| Compound | Case | Method | Remark | Electron energy at the peak of the ionization cross section [eV] |
|---|---|---|---|---|
| gaseous PH2(NH2) | name: aminophosphine | binary-encounter-Bethe (BEB) theory on G0W0 levels//ωB97X-D3(BJ) | not checked against measurements | 66 |